Task: estimate the r2SCAN+U+rVV10 result for monoclinic Br8CdFe2K in C2/m, no. 12.
Answer: principal EFG component V_zz at the K site -1.49 ×10²¹ V/m², (V_xx − V_yy)/V_zz at the K site 0.39, magnitude of C_Q(K) 2.17 MHz, frequency of the uppermost K NQR line 1.11 MHz, principal EFG component V_zz at the Cd site -1.88 ×10²¹ V/m² and (V_xx − V_yy)/V_zz at the Cd site 0.03

Q: What does r2SCAN give for Mg3Ag2Al in P4/mmm?
A: The principal EFG component V_zz at the Al site is -0.43 ×10²¹ V/m², the (V_xx − V_yy)/V_zz at the Al site is 0.00, the magnitude of C_Q(Al) is 1.53 MHz and the frequency of the uppermost Al NQR line is 0.460 MHz.

Task: estimate the r2SCAN result for trigonal AgS2Sc in P-3m1, no. 164.
Answer: principal EFG component V_zz at the S site 1.18 ×10²¹ V/m², (V_xx − V_yy)/V_zz at the S site 0.00, magnitude of C_Q(S) 1.99 MHz and frequency of the uppermost S NQR line 0.994 MHz

Q: What does r2SCAN give for tetragonal Ge3Ir4Y2Zr in P-4m2, no. 115?
A: The principal EFG component V_zz at the Y site is 2.67 ×10²¹ V/m², the (V_xx − V_yy)/V_zz at the Y site is 0.13, the principal EFG component V_zz at the Zr site is 2.68 ×10²¹ V/m², the (V_xx − V_yy)/V_zz at the Zr site is 0.00, the magnitude of C_Q(Zr) is 11.4 MHz and the frequency of the uppermost Zr NQR line is 3.43 MHz.

Q: What does r2SCAN give for tetragonal As4Ca2Pd3Rh in P-4m2, no. 115?
A: The principal EFG component V_zz at the Ca site is 0.40 ×10²¹ V/m², the (V_xx − V_yy)/V_zz at the Ca site is 0.69, the magnitude of C_Q(Ca) is 0.394 MHz, the frequency of the uppermost Ca NQR line is 0.080 MHz, the principal EFG component V_zz at the Rh site is -2.07 ×10²¹ V/m² and the (V_xx − V_yy)/V_zz at the Rh site is 0.00.

Task: estimate the r2SCAN result for tetragonal Ge2IrNiY in I-4m2, no. 119.
Answer: principal EFG component V_zz at the Ge site -5.35 ×10²¹ V/m², (V_xx − V_yy)/V_zz at the Ge site 0.84, magnitude of C_Q(Ge) 25.3 MHz and frequency of the uppermost Ge NQR line 3.97 MHz

Q: What does r2SCAN+rVV10 give for C12H8CuN2O4 in Cc?
A: The principal EFG component V_zz at the Cu site is -10.2 ×10²¹ V/m², the (V_xx − V_yy)/V_zz at the Cu site is 0.12, the magnitude of C_Q(Cu) is 54.0 MHz and the frequency of the uppermost Cu NQR line is 27.1 MHz.

Q: What does r2SCAN give for hexagonal CoNiP in P-62m?
A: The principal EFG component V_zz at the Co site is 1.55 ×10²¹ V/m², the (V_xx − V_yy)/V_zz at the Co site is 0.58, the magnitude of C_Q(Co) is 15.7 MHz, the frequency of the uppermost Co NQR line is 3.25 MHz, the principal EFG component V_zz at the Ni site is 2.55 ×10²¹ V/m² and the (V_xx − V_yy)/V_zz at the Ni site is 0.70.